First-principles data

Si(100)-(2×1), with one H on each dimer atom, carrying the product of Si-H* + Ru(cymene)(chd) → Si-Ru(cymene)(chd·H)*, reaction Ru(cymene)(chd·H)* + H2 → Ru(chd·H)(H2)* + cymene (with further changes of bonds), surface cell area 1.18 nm²
functional: r²SCAN+rVV10
remark: other bonds change too; the precursor's own reaction is doubtful
length of the Ru-H bond created by the reaction, measured in the product: 1.68 Å

hydroxylated monoclinic ZrO2(-111), with 4.5 bridging OH per nm², carrying the product of O-H* + Ru(cymene)(chd) → O-Ru(cymene)(chd·H)*, reaction Ru(cymene)(chd·H)* + H2 → RuH(cymene)* + chd·H2, surface cell area 1.33 nm²
functional: r²SCAN+rVV10
length of the Ru-H bond created by the reaction, measured in the product: 1.55 Å